DFT results

Calculations on Ga5PAs4 (R3m) (-1% biaxial strain in the (0001) plane) with DFT (PBE) yield a strain energy per atom of 2.446 meV/atom and an average in-plane stress (σ_xx + σ_yy)/2 (tensile > 0) of -1.575 GPa.
Calculations on Sr2ZrSnO6 (I4/m, no. 87) ((100) in-plane biaxial strain of -2.4%) with DFT (PBEsol) (remark: doubtful) yield a strain energy per atom of 16.66 meV/atom.
With PET-OMat-S+D3(BJ) (machine-learned potential), we obtain for MgZn3O4 (I-42m, no. 121) (+3% biaxial strain in (100), no Poisson relaxation) a strain energy per atom of 17.64 meV/atom and an average in-plane stress (σ_xx + σ_yy)/2 (tensile > 0) of 7.329 GPa.
Calculations on a nanosheet of Sb2Se2Te (uniaxial strain of +0.75% in the sheet plane, transverse to the shortest primitive vector) with PET-MAD-S 1.6 (machine-learned potential) yield a strain energy per atom of 0.306 meV/atom and a uniaxial membrane stress (negative in compression) of 0.415 N/m.